{"formula": "(001) ZnMg2O3 surface", "sg": "Immm, no. 71", "case": "18.1 Å slab", "xc": "SevenNet-0+D3(BJ) (machine-learned potential)", "surface energy σ [J/m²]": 2.5}
{"formula": "In2GaAl2P5", "sg": "R3m", "case": "(11-20) surface, 6.0 Å film", "xc": "LAK", "remark": "doubtful: it includes the strain energy of another functional's geometry", "surface energy σ [J/m²]": 0.9}
{"formula": "(010) WSiGe surface", "sg": "Pmmn, no. 59", "case": "16.1 Å slab", "xc": "DFT-PBEsol", "remark": "doubtful: it includes the strain energy of another functional's geometry", "surface energy σ [J/m²]": 2.3}
{"formula": "(11-20) CuPt-ordered In0.5Ga0.5Sb surface", "sg": "R3m, no. 160", "case": "9.1 Å slab", "xc": "DFT-PBEsol", "remark": "doubtful: it includes the strain energy of another functional's geometry", "surface energy σ [J/m²]": 0.5}